Simulation summary

Calculations on Zr2Si2AsTe [I4/mmm] with r²SCAN yield a cell volume per atom of 21 Å3/atom.

Calculations on potassium barium magnesium fluoride (KBaMgF5) [P4/nmm] with r²SCAN yield a formation enthalpy of -3.8 eV atom⁻¹.

Calculations on the (2 1 1) face of AcSi2P2N7 [Pmn21] with r²SCAN (remark: may be polar) yield a surface energy σ of 1.9 J m⁻².

Calculations on the (2 1 1) face of Y-Pd-Ag compound Y2PdAg [Fm-3m] with r²SCAN yield a WF of 3.2 eV.

With r²SCAN, we obtain for PbAs2O6 [P63/mcm] a magnetic moment per atom of 0.0 μB per atom.

With r²SCAN, we obtain for Lu2Zr3Pt3 [Cmcm] a cell volume per atom of 21 Å3/atom.

Calculations on Ac3Mg2NbO9 [P-3c1] with r²SCAN yield a cell volume per atom of 13 Å3/atom.

Calculations on thorium selenide (ThSe) [Fm-3m] with PBE yield a formation enthalpy of -1.5 eV atom⁻¹.

With HSE06+D3, we obtain for magnesium indium selenide (MgIn2Se4) [I-4] a theoretical band gap of 2.3 eV.

Calculations on the (0001) surface of NaHf2ZrN4 [R3m] (another cut) with r2SCAN+rVV10 yield a surface energy σ of 1.4 J m⁻².

Calculations on the (1 1 1) face of Y-Pd-Bi compound YPd2Bi [Fm-3m] with r²SCAN yield a WF of 4.5 eV.

Calculations on the Nd-Cu-Al compound Nd3CuAl5 [P-62m] with r²SCAN (remark: 4f moments left out) yield a magnetic moment per atom of 0.0 μB per atom.

Calculations on the (1 0 -1) face of ThTeCl2 [P21/m] with r2SCAN+rVV10 yield a semilocal ionisation potential IP = E_vac − EV of 5.83 eV and a semi-local DFT electron affinity (EA) of 3.96 eV.

With LDA, we obtain for CrB-type AlZr [Cmcm] a cell volume per atom of 19 Å3/atom.

Calculations on niobium tin germanide (Nb5Sn3Ge) [P63/mcm] with a learned potential, on a structure that the potential relaxed and DFT didn't yield a mean atomic volume of the structure optimised with a machine-learned potential and not with DFT of 18.37 Å3/atom, a MLIP formation energy (MLIP-relaxed structure, no DFT relaxation) of -0.317 eV atom⁻¹ and a ML-potential decomposition energy (negative if stable, structure relaxed by the potential and not by DFT) of 36 meV per atom.

Calculations on Na4BaO3 [R-3] (element: Na, temperature: 600, vacancies: 2) with PET-MAD corrected by r2SCAN, by classical dynamics yield a log₁₀ D*(Na) (value or upper bound, 600 K, 2% Na vacancies, MD with a DFT-corrected MLIP) of -6.03 cm²/s and a log Na-ion conductivity (or upper bound) at 600 K with 2% Na vacancies of -0.80 log₁₀ of S/cm.

With r2SCAN+rVV10, we obtain for the (0001) face of ThNH [R-3m] a valence band maximum below the vacuum level of 4.4 eV.

Calculations on lanthanum gold silicide (LaAuSi) [P63/mmc] with PBE yield a crystallographic density Dx of 8.56 g cm⁻³, an E_compound − E_competing phases of -69 meV per atom, a cohesive energy of 4.80 eV atom⁻¹ and a DOS(EF) of 0.46 per eV per atom.

Calculations on sodium lithium telluride (NaLiTe) [Pnma] with r²SCAN yield a crystallographic density Dx of 3.56 g cm⁻³, an E_compound − E_competing phases of -15 meV per atom and a cohesive energy of 2.82 eV atom⁻¹.

Calculations on ThCl2F2 [R-3m] with r2SCAN+rVV10 yield a theoretical direct band gap of 4.48 eV.

With r²SCAN, we obtain for Rb2CaHf8N12 [C2/m] a cell volume per atom of 15 Å3/atom.

Calculations on cesium actinium telluride (CsAcTe2) [R-3m] with HSE06 yield a theoretical direct band gap of 2.88 eV.

With HSE06+D3, we obtain for gallium iodide (Ga2I3) [P21/c] a theoretical direct band gap of 3.13 eV, a crystallographic density Dx of 4.79 g cm⁻³ and an E_compound − E_competing phases of -11 meV per atom.

With VASP (PBEsol with hybrid band edges), we obtain for WSe2:Nb (N_Nb = 10^18.3 cm⁻³, T_growth = 480 °C, anion share = 0) (remark: an upper limit) a log10 of the compensating charge density in cm⁻³ of 12.

Calculations on Al2Si2O9H4 [P1] with r²SCAN yield an ε_elec from r2SCAN of 2.47.

With r²SCAN, we obtain for scandium copper germanide (ScCuGe) [P-62m] a crystallographic density Dx of 6.23 g cm⁻³, an E_compound − E_competing phases of -62 meV per atom, a cohesive energy of 4.64 eV atom⁻¹ and a DOS(EF) of 0.15 per eV per atom.

With r²SCAN, we obtain for La7Ni9 [Pm-3m] a magnetic moment per atom of 0.0 μB per atom.

Calculations on TiN on 1.9 nm HfO2 and 0.7 nm SiO2, oxygen plane with 3 N, contact plane with 1 Al and 3 Ga with PBEsol yield an ideal work of separation of 5.68 J m⁻².

Calculations on the (0 0 1) face of rubidium aluminum germanide (RbAlGe) [P4/nmm] with r²SCAN yield a WF of 1.3 eV.

With r2SCAN+rVV10, we obtain for Cs2GeI4 [Fmm2] a cell volume per atom of 46 Å3/atom.

With HSE06, we obtain for lithium gallium nitride (Li3GaN2) [Ia-3] a theoretical band gap of 3.8 eV. In experiments on Li3GaN2 (Ia-3), the band gap is 4.15 eV (cubic).

With r2SCAN+rVV10, we obtain for the (3 3 1) face of Pt-Pb-Bi compound PtPbBi [F-43m] a surface energy σ of 0.7 J m⁻².